Computed values

Task: estimate the rev-vdW-DF2//r2SCAN+rVV10 result for the removal of one surface atom as NH3(g) on AlN(10-10), with one OH on each top Al and one H on each top N, after adsorbing 8.6 HCl per nm² (0.93 nm² surface cell) (remark: not checked against measurements; a rebuilt layer, which a real surface needn't reach; an upper bound; the starting surface has a lower form).
Answer: ΔE_rem (minimum over sites found, any ligands supplied by the surface) 1.60 eV

Task: estimate the RPBE//r2SCAN+rVV10 result for the removal of one surface atom as CH2(g) on bare 2×1-reconstructed diamond(100), dimers symmetric, following hydrogen adsorption to 11.9 × 10¹⁴ cm⁻² (1.01 nm² surface cell) (remark: not checked against measurements; an upper bound; r2SCAN+rVV10's magnetism here may be an artefact).
Answer: ΔE_rem (minimum over sites found, any ligands supplied by the surface) 9.36 eV

Task: estimate the RPBE//r2SCAN+rVV10 result for the removal of one surface atom as GaCl(g) on initially clean GaAs(110) after adsorption of 3.0 Cl atoms per nm² (1.35 nm² surface cell) (remark: not checked against measurements; a rebuilt layer, which a real surface needn't reach; an upper bound).
Answer: ΔE_rem (minimum over sites found, any ligands supplied by the surface) 1.62 eV

Q: What does r2SCAN+rVV10 give for the removal of one surface atom as Ni(g) on initially clean NiAl(110) after adsorption of 4.3 H atoms per nm² (0.92 nm² surface cell) (remark: not checked against measurements; an upper bound)?
A: The ΔE_rem (minimum over sites found, any ligands supplied by the surface) is 5.81 eV.

Task: estimate the HSE06//r2SCAN+rVV10 result for the removal of one surface atom as AlF3(g) on F-containing a-Al2O3 after O → 2 F exchange at 3.6 O/nm² (rearranged structure) (1.11 nm² surface cell) (remark: not checked against measurements; a rebuilt layer, which a real surface needn't reach; an upper bound; one patch of a glass that a learned potential made).
Answer: ΔE_rem (minimum over sites found, any ligands supplied by the surface) 2.59 eV

Task: estimate the r2SCAN+rVV10 result for the removal of one surface atom as AlO(g) on initially bare Al(100), after adsorbing 9.4 O per nm² (1.27 nm² cell) (remark: not checked against measurements; a rebuilt layer, which a real surface needn't reach; an upper bound).
Answer: ΔE_rem (minimum over sites found, any ligands supplied by the surface) 7.11 eV

Q: What does rev-vdW-DF2//r2SCAN+rVV10 give for the removal of one surface atom as SiBr(g) on Br-covered Si(100) at 3.4 Br atoms/nm², starting from the clean p(2×2) buckled-dimer surface (1.18 nm² surface cell) (remark: not checked against measurements; an upper bound)?
A: The ΔE_rem (minimum over sites found, any ligands supplied by the surface) is 5.58 eV.

Task: estimate the r2SCAN+rVV10 result for the removal of one surface atom as SF2(g) on MoS2 nanosheet one layer thick, carrying 1.4 F adatoms per square nanometre (1.40 nm² surface cell) (remark: not checked against measurements; an upper bound).
Answer: ΔE_rem (minimum over sites found, any ligands supplied by the surface) 1.93 eV

Q: What does rev-vdW-DF2//r2SCAN+rVV10 give for the removal of one surface atom as Cu(g) on N-covered Cu(100) at a coverage of 15.8 N atoms/nm², starting from the clean surface (1.01 nm² surface cell) (remark: not checked against measurements; a rebuilt layer, which a real surface needn't reach; an upper bound)?
A: The ΔE_rem (minimum over sites found, any ligands supplied by the surface) is 4.13 eV.

Q: What does RPBE//r2SCAN+rVV10 give for the removal of one surface atom as MoCl5(g) on initially bare Mo(100), after adsorbing 7.6 Cl per nm² (0.79 nm² cell) (remark: not checked against measurements; an upper bound; r2SCAN+rVV10's magnetism here may be an artefact)?
A: The ΔE_rem (minimum over sites found, any ligands supplied by the surface) is 7.95 eV.

Task: estimate the rev-vdW-DF2//r2SCAN+rVV10 result for the removal of one surface atom as WO3(g) on initially bare W(110), after adsorbing 14.2 O per nm² (0.85 nm² cell) (remark: not checked against measurements; an upper bound).
Answer: ΔE_rem (minimum over sites found, any ligands supplied by the surface) 8.97 eV

Task: estimate the r2SCAN+rVV10 result for the removal of one surface atom as GaCl3(g) on rearranged, initially bare β-Ga2O3(010) with 7.3 O/nm² each replaced by 2 Cl (1.37 nm² surface cell) (remark: not checked against measurements; a rebuilt layer, which a real surface needn't reach; an upper bound).
Answer: ΔE_rem (minimum over sites found, any ligands supplied by the surface) 1.12 eV